When C on O's site in hexagonal La2O3 (P-3m1) (net spin 1 μB at charge -1 and 0 μB at charge -2) is calculated with HISS (remark: this method missed its lab check), the ε(−/2−) − E_v is 4.37 eV and the E_c − ε(−/2−) is 1.53 eV.
When Hf on Al's site next to a vacancy of Al in α-Al2O3 (R-3c) (charge +2, spin 2, about C1 symmetry, nucleus: Hf with 6 O at 1.93 to 2.22 Å, part of the defect, 4.4 Å from the atom with the most spin) is calculated with PBEsol on HSE06 geometries (remark: the ground state is unsure), the Voronoi spin population of the atom is -0.001 electrons.
We ran G0W0@ωB97X-D3(BJ)//ωB97X-D3(BJ) on gaseous SnCl2(NMe2) (name: dichloro(dimethylamido)tin) (remark: not checked against measurements) and found that its negative of the energy of occupied level 7 relative to vacuum, counted from the highest, degenerate levels grouped is 11.7 eV, its negative of the energy of occupied level 8 relative to vacuum, counted from the highest, degenerate levels grouped is 11.9 eV, its negative of the energy of occupied level 9 relative to vacuum, counted from the highest, degenerate levels grouped is 12.2 eV, its negative of the energy of occupied level 10 relative to vacuum, counted from the highest, degenerate levels grouped is 12.6 eV, its negative of the energy of occupied level 11 relative to vacuum, counted from the highest, degenerate levels grouped is 14.7 eV and its negative of the energy of occupied level 12 relative to vacuum, counted from the highest, degenerate levels grouped is 15.0 eV.
We ran HSE06 on r²SCAN geometries on an O atom (bonded to 3 Ga at 1.83 to 1.94 Å) in amorphous In-Ga-Zn oxide (In:Ga:Zn = 1:4:1) (defect-free, quenched sample 6) (remark: such values missed their lab check; a learned potential made the glass) and found that its ¹⁷O quadrupolar coupling constant C_Q is 5.89 MHz.
We ran r²SCAN with a full core hole on a random O atom in amorphous indium gallium zinc oxide with an atomic ratio of In:Ga:Zn = 5:1:6 (in the absence of defects) (remark: such values missed their lab check; a learned potential made the glass) and found that its 56-site mean of the normalised first moment M_1/M_0 of the O K-edge XAS (528–548 eV integration window, 1 eV broadening, calibrated against the measured ZnO peak) is 538.40 eV, its O K-edge absorption centroid (528–548 eV, 1 eV broadening, calibrated to the measured ZnO peak, minimum over 56 sites) is 537.92 eV, its normalized first moment of the O K-edge XAS over 528–548 eV (1 eV broadening, energy axis aligned to the experimental ZnO peak, highest of 56 sites) is 538.84 eV, its 1σ scatter in the centre of gravity of the oxygen K-edge absorption among 56 sites is 0.23 eV, its site-averaged O K-edge NEXAFS centroid for the 3 atoms with a first coordination shell of 2 In and 1 Zn (528–548 eV window, 1 eV broadening, calibrated to the experimental peak position of ZnO) is 538.40 eV and its site-averaged O K-edge NEXAFS centroid for the 11 atoms with a first coordination shell of 2 In and 2 Zn (528–548 eV window, 1 eV broadening, calibrated to the experimental peak position of ZnO) is 538.31 eV.
When a defect pair of Sn at the Hf position and Li in an interstitial position in m-hafnium oxide (total magnetic moment 1 μB for q = 0 and 0 μB for q = -1, metastable configuration at q = 0) is calculated with r2SCAN meta-GGA (remark: one charge is never the lowest (negative U); such barriers missed their lab check, and real ones can be far lower), the classical electron capture barrier at charge 0 from the configuration coordinate diagram is 0.02 eV and the activation barrier for capture of an electron at charge 0, Marcus model is 0.01 eV.
When an added O atom (bonded to 1 Al at 1.86 Å and 2 Hf at 2.02 to 2.20 Å; 1.9 Å into the monoclinic HfO2(001) from the electrode's outer plane) at interstitial O (1.9 Å into the monoclinic HfO2(001) from the electrode's outer plane) in a stack of monoclinic HfO2(001) between Ti3AlC(001) electrodes is calculated with PBEsol ΔSCF on r²SCAN geometries (remark: atoms' shifts narrowly missed their lab check; one small model of the interface; the stack's own moments are left out; the shift's zero is unsure by a few tenths of an eV), the BE(O 1s) − mean BE(O 1s in defect-free monoclinic HfO2(001), 3–5.5 Å from the metal) is -0.80 eV, the initial-state term of ΔE_B(O 1s) relative to the mean E_B at 3–5.5 Å from the metal in defect-free monoclinic HfO2(001) is -0.51 eV and the final-state part of the O 1s CLS vs. the mean line in pristine m-HfO2(001) at 3–5.5 Å from the metal is -0.29 eV.
We ran r2SCAN meta-GGA on a defect pair of F at the O position and F at the O position in wurtzite beryllium oxide (charge -2, atom: F with 2 Be at 1.52 to 1.68 Å, part of the defect) (remark: leaves out electrons in basins with no nucleus) and found that its ground-state Bader charge of F is -0.93 e.
When H2O2 adsorbed on bare Cu2O(111) (coverage 0.81 per nm², intact) is calculated with HSE06-D3//r²SCAN+rVV10 (remark: at best metastable, as a reacted form is lower in r2SCAN+rVV10), the E_ads (negative for stable adsorption) is -1.18 eV.
When a t-Hf0.5Zr0.5O2 (101) slab in vacuum (P42/nmc, 6 cation layers) (indexed on a 3.6 × 3.6 × 5.2 Å cell, Hf and Zr in alternate planes, bare, doped with 1 Ta for Hf and 1 N for O per 45 Å² cell, dopants in the second cation layer) is calculated with LDA on r²SCAN+rVV10 geometries (remark: not checked against measurements; the doped film is only metastable), the dissolution energy of monoclinic TaON in the host, releasing monoclinic HfO2 is 0.498 eV per Ta and the doping-induced change in the vacuum level difference (dopant-side surface minus opposite surface) is -1.02 eV.
When the reaction Si-O + HCl → Si-Cl + H-O of one molecule with one Si-O bond in amorphous HfSiO4 (at one 1.62 Å bond picked as typical, with the attacked Si bonded to 4 O, and the leaving O to 2 Si at an angle of 138° to the bond) is calculated with PBE0-D3(BJ) on r²SCAN+rVV10 geometries (remark: the same calculation in r2SCAN+rVV10 missed its lab check on reaction energies; a learned potential made the glass; other bonds change too; the search is unsure in glasses with a metal; the attacked bond doesn't fully break), the overall reaction energy from the free gas molecule and guest-free glass to the product (negative if downhill) is 1.44 eV.
When the etch step (*NH)2(*O)Si(OH) + H2O(g) → (*NH)2Si(OH)2 + *OH (H2O breaking the Si-O back bond) on amorphous Si2N2O terminated with 1.7 NH2, 3.4 OH and 3.4 NH groups per nm² (reacting Si: initial d(Si-O) = 1.62, 1.66 Å, d(Si-N) = 1.70, 1.73 Å, 1.66 Å bond broken, 1.18 nm² supercell) is calculated with r²SCAN+rVV10 (remark: its edge-sharing tetrahedra may be unusually reactive; one patch of a glass that a learned potential made; one site of one small amorphous model; the surface is metastable, as it has a lower form), the length of the new silicon–oxygen bond in the reaction product is 1.62 angstrom and the length of the new oxygen–hydrogen bond in the reaction product is 0.99 angstrom.
We ran r²SCAN+rVV10 on the reaction Se-Se + H2O → Se-OH + H-Se of one molecule with one Se-Se bond in As2Se3 (amorphous) (at one 2.36 Å bond picked as typical, with the attacked Se bonded to 1 Se and 1 As, and the leaving Se to 1 Se and 1 As at an angle of 108° to the bond, in the product) (remark: a learned potential made the glass) and found that its QTAIM charge of the attacked Se center is 0.32 e, its Bader charge on the leaving Se atom is -0.05 e, its Bader effective charge of the O atom originating from the molecule is -1.08 e and its q_Bader(transferred H) is -0.02 e.
We ran HSE06 hybrid DFT on a defect pair of S at the N position and Ti at the Al position in w-aluminum nitride (most stable configuration of each charge state) (remark: the pair may not be bound; not checked against measurements) and found that its thermodynamic transition level ε(+2/+1) relative to the valence band maximum at a hydrostatic volumetric strain of -1.5% is 2.589 eV, its thermodynamic transition level ε(+2/+1) relative to the valence band maximum at a hydrostatic volumetric strain of +1.5% is 2.536 eV, its ε(+2/+1) − E_VBM at -2% biaxial (001) strain is 2.750 eV, its ε(+2/+1) − E_VBM at +2% biaxial (001) strain is 2.363 eV, its Fermi level above E_V at which the stable charge state changes between +2 and +1, for the lowest-energy defect orientation at -1% strain under uniaxial stress along [100] is 2.589 eV and its Fermi level above E_V at which the stable charge state changes between +2 and +1, for the lowest-energy defect orientation at +1% strain under uniaxial stress along [100] is 2.514 eV.
We ran DLPNO-CCSD(T)/CBS//B3LYP-D4 plus ωB97M-V/SMD solvation on Ge–Si bond cleavage in GeH2(SiH3)-SiH3 (a cluster model of SiGe) by HF2⁻ in aqueous solution (microsolvated by 2 additional H2O, c(etchant) = 1 mol/L, direct path without an adduct) (remark: this method missed its lab check) and found that its Gibbs free energy of the reactant complex relative to the separated reactants at 25 °C is 29.4 kJ/mol, its free-energy barrier from the separated reactants for Ge–F bond formation and Ge–Si bond cleavage with hydrogen transfer at 25 °C is 173.6 kJ/mol and its Gibbs energy ΔG of the post-reactive complex relative to the reactants at infinite separation (25 °C) is 29.3 kJ/mol.
When Ir in an interstitial position in beta-silicon nitride (P63/m) (charge +2, spin 1/2, about Ci symmetry, nucleus: N with 3 Si at 1.78 to 1.81 Å and 1 Ir at 2.26 Å, 2.26 Å from the atom with the most spin, mean of 2 alike) is calculated with r²SCAN on HSE06 geometries (remark: in a test radical the isotropic part was over 25% off the all-electron value), the isotropic ¹⁴N hfcc is 1.89 MHz and the ¹⁴N anisotropic hyperfine constant b (A∥ = a + 2b) is 0.31 MHz.
We ran r²SCAN+rVV10 on the etch step *Pt + *OH + HCl(g) → *Pt-Cl + H2O(g) (HCl turning OH into H2O; once the site has reacted with 1 HCl) on O-precovered Pt(111) (quarter monolayer, fcc hollows, 2×2) (1.07 nm² slab cell) (remark: not checked against measurements; its electronic state is in doubt) and found that its adsorption energy E_ads prior to reaction, with negative values for exothermic adsorption is -0.43 eV, its overall reaction energy, separated reactants to separated products is -0.97 eV, its ΔE (separated reactants → separated products, best site) is -1.03 eV, its reaction energy from the separated reactants to the adsorbed products, before desorption is -1.86 eV and its E_des of the gaseous product is 0.89 eV.
We ran HSE06 hybrid DFT on a defect pair of N at the O position and Sn at the Si position in low quartz (silica) (most stable configuration of each charge state) (remark: the supercell may bias an open shell's anisotropy; not checked against measurements) and found that its formation energy sensitivity to equibiaxial tensile strain in the (001) plane for the defect with charge 0, ∂E_form/∂ε is -58 meV/%, its minimum ∂E_form/∂ε over orientations, uniaxial tension along [100] with lateral relaxation, charge state 0 is -51 meV/% and its highest slope of formation energy vs. tensile strain among defect orientations, uniaxial stress along [100], charge 0 is 2 meV/%.
We ran DD-RSH-CAM on Sr at the La position in rhombohedral lanthanum aluminate (R-3c) and found that its d_NN(Sr–O) at q = +1 is 2.61 angstrom, its Sr off-site displacement, q = +1 is 0.07 angstrom, its d_NN(Sr–O) at q = -1 is 2.57 angstrom and its Sr off-site displacement, q = -1 is 0.00 angstrom.
When the aqueous cleavage of the Y-O bond of Y(OH)F(H2O)-OY(OH)2(H2O) (a cluster model of Y2O3) by OH⁻ (3 further explicit waters, etchant at 1 mol/L, hydrolysis) is calculated with r²SCAN-D4/SMD//B3LYP-D4 (remark: this method missed its lab check; includes the metal's uptake of water; the metal may hold too few waters; forms with a further bridge, which can be much lower, were left out), the activation free energy ΔG‡ for breaking the Y-O bond at 25 °C (referenced to infinitely separated reactants) is -52.4 kJ/mol and the Gibbs energy ΔG of the post-reactive complex relative to the reactants at infinite separation (25 °C) is -57.9 kJ/mol.
We ran r²SCAN-D4/SMD//B3LYP-D4 on F⁻-induced Sn–O bond scission in the SnO2 model cluster Sn(OH)3-OSn(OH)3 in water (explicit solvation by 6 extra H2O, etchant conc. 1 M, alternate mechanism to the lowest found, via initial addition of the new ligand to the metal) (remark: this method missed its lab check; rough, as a constrained structure stands in for a saddle; the metal has fewer neighbors than in many solids, so may react far more easily than its film; the metal may hold too few waters; ωB97M-V's barriers on metals are below measured ones; forms with a further bridge, which can be much lower, were left out) and found that its ΔG‡(25 °C, largest rise from reactants or any earlier minimum) is 56.7 kJ/mol.
We ran RPBE//rev-vdW-DF2 on the reaction Al(acac)* → Al* + acac* on Al/Cu-terminated θ-CuAl2(101) (acac: acetylacetonate) (remark: DFT didn't follow the whole path) and found that its activation energy (E_a) relative to the adsorbed reactant state is 0.58 eV.
We ran RPBE on rescaled r²SCAN geometries on cleavage along a (100) plane doped with S at N sites in TiN (titanium nitride) (Fm-3m) (1 S per 4 primitive 2D cells (2.79 nm⁻²), neutral cell, cleavage plane between layers 2.12 Å apart, both faces expose Ti and N) (remark: not checked against measurements) and found that its change in relaxed ideal work of fracture per S atom (energy at the new surface minus that in the bulk, negative if embrittling) is -3.33 eV, its change in relaxed work of separation ΔW_sep/W_sep,0 relative to the pure crystal is -71.6 % and its relaxed work of separation W_sep (both surfaces combined) is 0.581 J m-2.
When interstitial H in amorphous In-Mg-Zn oxide (In:Mg:Zn = 3:1:2) (mean over sites) is calculated with HSE06 (relaxed in HSE06) + transition-state theory with r²SCAN prefactors (remark: a learned potential made the glass; not checked against measurements), the log10(k/s⁻¹) for the lowest-barrier proton transfer between O atoms at 100 °C, q = +1 is 6.4, the log10(k/s⁻¹) for the lowest-barrier proton transfer between O atoms at 250 °C, q = +1 is 8.2 and the log10(k/s⁻¹) for the lowest-barrier proton transfer between O atoms at 400 °C, q = +1 is 9.1.
We ran LC-ωPBE-D3(BJ)/SMD//B3LYP-D4 on NH3-promoted Si–N hydrolysis of the silicon nitride model cluster SiH(OH)2-NHSiH3 in water (associative attack at 1 molar etchant, with 3 more water molecules included explicitly) (remark: this method missed its lab check) and found that its Gibbs free energy of the reactant complex relative to the separated reactants at 25 °C is 17.4 kJ/mol, its G(TS1) − G(separated reactants) for Si–O bond formation with H transfer at 25 °C is 50.2 kJ/mol, its Gibbs free energy of the first intermediate (adduct) relative to the separated reactants at 25 °C is 42.6 kJ/mol, its ΔG(separated reactants → TS2) at 25 °C (H transfer) is 53.7 kJ/mol, its free energy of intermediate 2 (an adduct) with respect to the isolated reactants at 25 °C is 24.1 kJ/mol and its Gibbs energy ΔG of the post-reactive complex relative to the reactants at infinite separation (25 °C) is -13.7 kJ/mol.
When an individual In adatom on the (2×1) reconstruction of Si(100) with all dimer atoms singly H-terminated is calculated with transition-state theory on PBEsol with r²SCAN+rVV10's prefactor (remark: the same calculation in r2SCAN+rVV10 missed its lab check on barriers), the hopping rate per path in the easiest direction at 25 °C is 2.6e+07 s⁻¹, the hopping rate per path in the easiest direction at 100 °C is 2e+08 s⁻¹, the hopping rate per path in the easiest direction at 250 °C is 2.1e+09 s⁻¹ and the hopping rate per path in the easiest direction at 400 °C is 7.5e+09 s⁻¹.
We ran PBEsol at r²SCAN's lattice on a defect pair of F at the N position and P at the N position in wurtzite gallium nitride (P63mc) (charge +2, Cs symmetry, local vibrational mode: the highest of 4, in a phonon gap) (remark: its lab check passed, but had no case like this) and found that its harmonic mode frequency ω (72-site supercell, Brillouin zone sampled at one point) is 498 cm-1.
When a Ga atom (bonded to 4 O; 3.35 Å from the defect) at an O vacancy (charge 0; the missing O was bonded to 3 Ga; nearest metals Ga at 1.4 Å, Ga at 1.5 Å, Ga at 2.8 Å, Ga at 3.2 Å and Ga at 3.3 Å) in a-Ga2O3 is calculated with LAK on r²SCAN geometries (remark: such values missed their lab check; a learned potential made the glass), the ⁷¹Ga quadrupole coupling constant (C_Q) is 16.6 MHz.
When bismuth interstitial in amorphous TiB2 (optimized from starting points in the largest free-volume pockets, avg. over sites) is calculated with RPBE on r²SCAN geometries (remark: not checked against measurements; a learned potential made the glass; the glass settled further at some sites; an estimate, as the glass settled further at some sites), the formation energy in the Bi-rich limit (bulk Bi reference) is 2.77 eV.
We ran r2SCAN meta-GGA on an O atom (bonded to 3 Ga; 2.57 Å from the defect) at an O vacancy holding one H (charge +1; as H on metal; the missing O was bonded to 3 Ga; nearest metals Ga at 1.8 Å, Ga at 2.0 Å, Ga at 2.1 Å, Ga at 3.1 Å and Ga at 3.6 Å) in amorphous In-Ga oxide (In:Ga = 1:5) (remark: such values missed their lab check; a learned potential made the glass) and found that its ¹⁷O quadrupolar coupling constant C_Q is 4.83 MHz and its η (EFG) is 0.14.
We ran HSE06 hybrid DFT on Zr at the Ga position in zinc-blende gallium phosphide (F-43m) (charge -1, spin 1, about Td symmetry, nucleus: P with 4 Ga at 2.35 to 2.37 Å, 4.53 Å from the atom with the most spin, mean of 12 alike) (remark: the isotropic part lacks core polarization) and found that its isotropic ³¹P hyperfine coupling constant is -1.52 MHz and its dipolar ³¹P hyperfine coupling T (A∥ = A_iso + 2T) is 0.49 MHz.
We ran DFT-LDA on cation-codoped polar orthorhombic ZrO2 containing Sr (6.25% of cation sites) and Ta (12.5% of cation sites) (stress-free, single Zr26Ta4Sr2O64 special quasirandom structure, collective polarization reversal through the Pbcm intermediate with oxygen crossing the cation planes) (remark: the same calculation in r2SCAN+rVV10 missed its lab check; real films switch at far lower fields) and found that its intrinsic coercive field from the maximum slope of the switching path, forward is 13.6 MV/cm and its intrinsic E_c from the steepest slope of the path (backward) is 14.5 MV/cm.